| formula | space group | theory | remark | ΔEf [eV per atom] |
|---|---|---|---|---|
| InAl₃Sb₂As₂ | P1 | r²SCAN+SOC | doubtful: it includes the strain energy of another functional's geometry | -0.4 |
| Bi₂Sb₂STe₅ | P2/m | PET-OMat-S+D3(BJ) (machine-learned potential) | - | -0.2 |
| Tl₂MnSnTe₄ | I4̄2m | PBEsol | not the ground state | -0.2 |
| MoRuGe₄ | P2₁/m | BEEF-vdW | doubtful: it includes the strain energy of another functional's geometry | -0.1 |
| Ti2Al5 | C2/m | HSE06 | doubtful: it includes the strain energy of another functional's geometry | -0.2 |
| ordered Ba₀.₂₅Sr₀.₇₅Ir | Pm | r2SCAN | - | -0.3 |
| ordered Mg₀.₅Zn₀.₅La | Fm3̄m | SCAN+rVV10 | doubtful: it includes the strain energy of another functional's geometry | -0.2 |
| Pd₁₃Ni₂ | P1̄ | HSE06 | doubtful: it includes the strain energy of another functional's geometry | -0.2 |
| Li₄BaAs₂ | R3̄m | SevenNet-l3i5 (machine-learned potential) | - | -0.9 |
| PtNi₃Al₆ | P3m1 | r2SCAN | - | -0.7 |
| RuPt4Pd | P4/mmm | HSE06 | doubtful: it includes the strain energy of another functional's geometry | 0.0 |
| Cd4ZnS4Te | Imm2 | TM | doubtful: it includes the strain energy of another functional's geometry | -0.5 |
| Hf₅TaAg₂ | P4̄m2 | PET-OMAD-S (machine-learned potential) | - | 0.1 |
| In₂AlGaS₄ | C2 | HSE06 | - | -0.8 |
| InGaSTe | R3m | TM | doubtful: it includes the strain energy of another functional's geometry | -0.4 |
| ScHfAg4 | P4/mmm | PBEsol | - | -0.2 |
| MnSnSe₄ | P2/m | r²SCAN+rVV10 | - | -0.5 |
| Pt₃NiAl₅ | P3m1 | PBEsol | - | -0.7 |
| Sn₃Ge₅Si₄ | Pm | PET-OMat-S (machine-learned potential) | - | 0.1 |
| Mo₂O₂I₇Cl | P1 | vdW-DF-C09 | - | -1.1 |
| Cu₆AuSn | P6̄m2 | PET-MAD-S 1.6 (machine-learned potential) | - | 0.0 |
| Si₂Ge₃C₃ | Cm | BEEF-vdW | - | 0.4 |
| TiCoGe | Pnma | PET-OMat-S (machine-learned potential) | - | -0.6 |
| Mg₂Sc₂RhAg₃ | I4/mmm | r2SCAN | - | -0.4 |
| RhSb₃Se₃S₅ | Cm | rMS-RPBEl | doubtful: it includes the strain energy of another functional's geometry | -0.1 |
| NaAgIn₂Te₄ | I4̄2m | PET-OMat-S+D3(BJ) (machine-learned potential) | - | -0.3 |
| Nb₄VTl | Amm2 | PET-OMat-S (machine-learned potential) | - | 0.2 |
| Pb₁₀Mg₂Te₃Se₆S₃ | I4/mmm | N12 | doubtful: it includes the strain energy of another functional's geometry | -0.4 |
| HfTi₃CN₂ | P1 | PBEsol | - | -1.4 |
| Ag₂HgGeTe₄ | I4̄ | PBEsol | - | -0.1 |
| MgMoSe₄ | P2/c | PBEsol | - | -0.4 |
| ordered AlP₀.₄As₀.₆ | C2 | r2SCAN | - | -0.7 |